Calculated properties

indium gallium oxide (amorphous, 1 In per 2 Ga), Ga atom (bonded to 5 O at 1.84 to 2.15 Å), melt-quench model no. 6, without defects
functional: r2SCAN with semicore states
remark: such values missed their lab check; a learned potential made the glass
quadrupole coupling C_Q of ⁷¹Ga: -33.1 MHz

amorphous form of Ga2O3, Ga atom (bonded to 4 O; 3.40 Å from the defect) at interstitial H (charge +1; as a hydroxyl; nearest metals Ga at 2.5 Å, Ga at 2.5 Å, Ga at 2.8 Å, Ga at 2.9 Å and Ga at 3.2 Å)
functional: r²SCAN
remark: such values missed their lab check; a learned potential made the glass; includes a lasting rearrangement of the glass
quadrupole coupling C_Q of ⁷¹Ga: -17.3 MHz
field-gradient asymmetry η: 0.52

gallium zinc oxide (amorphous, 2 Ga per 1 Zn), Ga atom (bonded to 4 O; 3.99 Å from the defect) at an O vacancy holding two H (charge 0; as two H on metals; the missing O was bonded to 2 Ga and 2 Zn; nearest metals Zn at 1.7 Å, Ga at 2.0 Å, Ga at 2.2 Å, Zn at 2.4 Å and Zn at 3.5 Å)
functional: LAK on r2SCAN geometries
remark: such values missed their lab check; a learned potential made the glass
quadrupole coupling C_Q of ⁷¹Ga: -12.6 MHz

gallium zinc oxide (amorphous, 1 Ga per 1 Zn), Ga atom (bonded to 4 O; 3.59 Å from the defect) at interstitial H (charge -1; as H on metal; nearest metals Ga at 1.6 Å, Zn at 1.7 Å, Zn at 2.7 Å, Ga at 2.7 Å and Ga at 3.2 Å)
functional: r²SCAN
remark: such values missed their lab check; a learned potential made the glass; usually not the lowest form at this charge; includes a lasting rearrangement of the glass
quadrupole coupling C_Q of ⁷¹Ga: -18.7 MHz
field-gradient asymmetry η: 0.67

indium gallium oxide (amorphous, 1 In per 5 Ga), Ga atom (with a share of the trapped electrons; neighbours O at 1.85, 1.86 and 1.92 Å; nearest metal Ga at 2.44 Å; 4.18 Å from the defect) at interstitial H (charge -1; as a hydroxyl; nearest metals Ga at 2.6 Å, Ga at 2.6 Å, Ga at 2.7 Å, Ga at 2.8 Å and Ga at 3.0 Å)
functional: LAK on r2SCAN geometries
remark: such values missed their lab check; a learned potential made the glass; metals trap two of the electrons, and in HSE06 such forms are almost never as stable as charge +1; includes a lasting rearrangement of the glass
quadrupole coupling C_Q of ⁷¹Ga: -21.0 MHz
field-gradient asymmetry η: 0.39

amorphous In-Ga-Zn-O (In:Ga:Zn = 1:4:1), Ga atom (bonded to 5 O at 1.82 to 2.14 Å), melt-quench model no. 5, without defects
functional: r2SCAN with semicore states
remark: such values missed their lab check; a learned potential made the glass
quadrupole coupling C_Q of ⁷¹Ga: -15.1 MHz